Computed values

KAg3Te2 (space group C2/m) / HSE06 hybrid DFT / calculated direct band gap 0.99 eV / calculated electronic band gap Eg with SOC included 0.80 eV
lithium tetrabromopalladate(101) surface (space group Cmce, No. 64) / r2SCAN+rVV10 / surface energy γ 0.33 J/m²
Zr4TiN5 (space group C2/m, No. 12), neutral vacant N site (Va_N), N-rich growth conditions / r2SCAN meta-GGA / formation enthalpy 3.30 eV
CaPd2Au3 (space group P6/mmm, No. 191) / r2SCAN meta-GGA / density ρ 11.95 g/cm^3 / energy above the convex hull of competing phases 5 meV per atom / cohesive energy of the solid 3.92 eV/atom / total density of states (TDOS) at EF 0.26 per eV per atom
Sm16OsZn7Sb32 (space group I-42m, No. 121) / r2SCAN+rVV10 / enthalpy of formation -0.83 eV/atom
Hf2Zr3N4 (space group P-3m1, No. 164), neutral vacant N site (Va_N), N-rich growth conditions / r2SCAN meta-GGA / formation enthalpy 3.47 eV
Mg3CdS4 (space group I-42m, No. 121), neutral vacant Cd site (Va_Cd), Cd-rich growth conditions / r2SCAN+rVV10 / formation enthalpy 5.13 eV
Cu2BeSnTe4(102) surface (space group I-4, No. 82) / r2SCAN meta-GGA / E_vac − E_VBM (semilocal DFT) 5.11 eV / electron affinity Eea calculated with a semilocal XC functional 4.86 eV
Ga7AlAs8 (space group F-43m, No. 216) / r2SCAN+rVV10 / rigidity modulus 47 GPa / Young's modulus (Y) 117 GPa
SrPt4Bi12 (space group Im-3) / r2SCAN+rVV10 / mean atomic volume 28.8 Å^3/atom
InGaN2 (space group Pmc21, No. 26) / r2SCAN meta-GGA / magnetic moment per atom 0.00 μ_B/atom
La5RuTe4 (space group I4/m, No. 87) / r2SCAN+rVV10 / magnetic moment per atom 0.00 μ_B/atom
HfZr5N3 (space group Cmmm, No. 65), B at an interstitial site (B_i) / r2SCAN meta-GGA / binding energy of a single interstitial B atom 0.33 eV / ΔV_rel(B_i) 3.3 Å³ / M_tot(host cell + one B atom) − M_tot(host cell) 0.00 μ_B
Hf11N12 (space group P-1, No. 2), Be at an interstitial site (Be_i) / r2SCAN meta-GGA / binding energy of a single interstitial Be atom -1.14 eV / ΔV_rel(Be_i) -0.1 Å³ / M_tot(host cell + one Be atom) − M_tot(host cell) 0.00 μ_B
Zn2SiS4(101) surface (space group I-42m, No. 121) / r2SCAN meta-GGA / surface energy γ 0.37 J/m²
Cu2ZnSiSe4 (space group I-4) / the study of doping limits (r2SCAN, against HSE06's band edges) / depth of the n-type pinning level below the bottom of the conduction band 1.09 eV / EF − EV at the p-type doping limit 0.20 eV
GdSb2O4I (space group P21/c, No. 14) / r2SCAN meta-GGA / rigidity modulus 31 GPa / Young's modulus (Y) 75 GPa
CrUSe4 (space group P21/m, No. 11) / r2SCAN+rVV10 / calculated band gap 0.00 eV
BaY2S4 (space group Pnma) / r2SCAN+rVV10 / rigidity modulus 35 GPa / Young's modulus (Y) 90 GPa
Be2Ge2AsP3 (space group C2, No. 5) / r2SCAN meta-GGA / calculated direct band gap 1.44 eV
RhPt3 (space group I4/mmm, No. 139) / r2SCAN meta-GGA / enthalpy of formation -0.02 eV/atom
Ba3NiO5 (space group I4/mcm) / r2SCAN meta-GGA / mean atomic volume 17.0 Å^3/atom
LaNi4B(10-11) surface (space group P6/mmm, No. 191), ISPIN = 1 / r2SCAN meta-GGA / work function Φ 3.37 eV
PtC2O4N3H8Cl2 (space group P-1, No. 2) / r2SCAN+rVV10 / rigidity modulus 9 GPa / Young's modulus (Y) 24 GPa